Computed values

GGA-PBEsol gives Mg4Pd2Sn5 (P2/m, No. 10) a density of states N(E) averaged over approximately EF ± 0.4 eV of 0.407 states/eV per atom.
TM predicts that In_Si in BaUSi2O8 (Cmcm, No. 63) (sublattice concentration 1/4) has a total spin magnetic moment of the cell of 1 μB and a largest single-site spin moment (m_max) of 0.284 μB.
GGA-PBEsol predicts that La2Au2Al (P4/mbm, No. 127) has a lowest zone-centre optic mode frequency (negative when imaginary) of 37.48 1/cm.
r²SCAN predicts that neutral V_Si (site 2 of 3) in a sheet of SiAs (36-atom host supercell) has a distance between the outermost atomic planes of 4.753 Å, an average displacement of first-nearest-neighbor atoms away from the defect site of -0.629 Å and a maximum host-atom displacement of 1.935 Å.
HISS predicts that MgAgCl3 (R-3, No. 148) has a theoretical min. direct gap of 5.485 eV.
GGA-PBEsol gives ZnCd5Se3Te3 (Pm, No. 6) a cell length a of 7.614 Å, a b of 4.392 Å, a unit-cell parameter c of 10.79 Å, a ρ of 5.738 g/cm³, a nearest-neighbor distance averaged over all atoms of 2.645 Å and a ∠(a, c) of the conventional cell of 90.10 degrees.
r²SCAN predicts that stannite Cu2CdSiTe4 (I-42m) has a cell length a of 6.175 Å and a unit-cell parameter c of 11.77 Å. Measurements on it find a = 6.073 Å (tetragonal).
HSE06 gives Nb_Mo in TiMoNi2Al4 (Pmm2, No. 25) (sublattice concentration 1/4) a density of states N(E) averaged over approximately EF ± 0.4 eV of 0.440 states/eV per atom.